Calculated properties

At the optB88-vdW level, Ag5Li3 intermetallic in P4/mmm, no. 123 ((110) in-plane biaxial strain of +1%) shows a V/N of 18 Å³ per atom.
According to TM, Rh3IrAl4 in P4/mmm (at 2.5 GPa) has a V/N of 13 Å³ per atom.